According to PET-OMat-S (machine-learned potential), an I-on-Te substitution (I_Te) (next to 3 Sb) in GST124 (R3m, #160) (1-in-16 replacement) has a substitution energy E_sub of 0.1 eV.
At the PW91 level, Cd substituting for Ga in In2GaP3 (I-4m2) (under -1% of biaxial strain in the (001) plane (on the ordered crystal's own axes), 1 in 5) (remark: doubtful: it includes the strain energy of another functional's geometry) shows a substitution energy E_sub of 1.3 eV.
At the r²SCAN level, a Sn-on-Al substitution (Sn_Al) (site 5 of 5) in InAl₅N₆ (Cm, #8) (1-in-15 replacement) shows a substitution energy E_sub of 5.4 eV.
At the revPBE+D3(BJ) level, a Ga-on-Sn substitution (Ga_Sn) in Sn₃SiC₄ (P4̄3m, #215) (1-in-12 replacement) (remark: doubtful: it includes the strain energy of another functional's geometry) shows a substitution energy E_sub of 0.0 eV.
According to r²SCAN, an Al-on-In substitution (Al_In) in AuAg₉In₂ (P4/mmm, #123) (1-in-4 replacement) (remark: doubtful) has a substitution energy E_sub of 0.1 eV.
According to r²SCAN, a P-on-Si substitution (P_Si) in SnGeSi (P3̄m1, #164) (1-in-8 replacement) (remark: doubtful: it includes the strain energy of another functional's geometry) has a substitution energy E_sub of 0.4 eV.
At the MS2 level, a S-on-As substitution (S_As) (next to 4 Al) in GaAl₂PAs₂ (P3m1, #156) (1-in-8 replacement) (remark: doubtful: it includes the strain energy of another functional's geometry) shows a substitution energy E_sub of 0.3 eV.
According to PBE+D3(BJ), a Br-on-Te substitution (Br_Te) (site 1 of 4) in BiSbSeTe₂ (Cm, #8) (1-in-12 replacement) has a substitution energy E_sub of -0.3 eV.